Cl<sub>2</sub>CrI in C2/m by rev-vdW-DF2 → calculated smallest valence-to-conduction band separation at the same k-point 1.15 eV
Ga<sub>5</sub>ReRu<sub>6</sub> in Cmmm, (010) face by the study of adsorption in BEEF-vdW (on RPBE's structures) → BEEF-vdW ensemble uncertainty in the H adsorption energy 0.11 eV, BEEF-vdW ensemble uncertainty in the S adsorption energy 0.17 eV, σ<sub>BEEF</sub>-vdW(ΔE<sub>ads</sub>(H) − ΔE<sub>ads</sub>(S)) 0.18 eV
BaTl<sub>8</sub> in I4/mmm, (101) face by r2SCAN+rVV10 → E<sub>vac</sub> − E<sub>F</sub> 3.67 eV
thortveitite-type cadmium pyroarsenate by r²SCAN → modulus of rigidity (G) 36 GPa, tensile modulus 96 GPa
cubic HfO2 in Fm-3m by G0W0@r2SCAN (with r2SCAN's spin-orbit coupling added) → smallest direct bandgap in single-shot GW (G₀W₀) with spin–orbit effects 5.84 eV, calculated energy of the minimum direct gap above E<sub>g</sub> in G₀W₀ with SO coupling 0.00 eV
Ag<sub>2</sub>LaMg<sub>4</sub> in P4<sub>2</sub>/mnm by r2SCAN+rVV10 → K<sub>0</sub> 54 GPa
YVO4 in I41/amd by r²SCAN → depth of the in-gap state of the self-trapped hole 0.81 eV, self-trapped hole (STH) binding energy 0.335 eV
Ca3CoMnO6 in R-3c, (11-23) surface by r²SCAN (remark: may be polar) → surface energy per unit area 1.39 J m-2
Hf<sub>2</sub>Na<sub>4</sub>O<sub>12</sub>Si<sub>3</sub> in R-3c by r²SCAN → self-trapped hole (STH) binding energy 0.751 eV, depth of the in-gap state of the self-trapped hole 2.32 eV
AgAs<sub>2</sub>PrZn in P3m1 by r²SCAN (remark: 4f moments left out) → magnetic moment 0.00 Bohr magnetons per atom
Ga4SnSb2Te in I-4 by r2SCAN+rVV10 → theoretical density 5.51 g/cm3, energy above the convex hull of competing phases 26 meV/atom, cohesive energy (E<sub>coh</sub>) 3.14 eV atom⁻¹
Sc3ZnO in Cmcm by r²SCAN → average volume per atom 16.6 A^3/atom
PtGe<sub>2</sub> (platinum digermanide) in Pnnm, (110) face by r²SCAN → surface energy per unit area 0.99 J m-2
Fe<sub>2</sub>Ge<sub>2</sub>NTh<sub>2</sub> in C2/m, neutral point defect V<sub>N</sub>, in the nitrogen-rich limit by r²SCAN → defect formation enthalpy ΔH<sub>f</sub> 3.13 eV
N<sub>6</sub>Ti<sub>5</sub>Zn in C2/m by r2SCAN+rVV10 → K<sub>0</sub> 284 GPa
Ni<sub>2</sub>N (dinickel nitride) in P4/mmm, point defect C<sub>i</sub> by r²SCAN → interstitial carbon binding energy -2.07 eV, relaxation volume of one C interstitial 6.0 Å3, change in total magnetic moment of the cell on adding one C atom 0.00 Bohr magnetons